DFT results

At the DFT (PBEsol) level, SrPb2SnTe3S (space group Pm, monoclinic) shows a volume per atom of 32.1 Å3/atom.
At the DFT (r2SCAN) level, ordered In0.4Al0.6P0.8Sb0.2 (space group Imm2, orthorhombic) shows a volume per atom of 24.1 Å3/atom.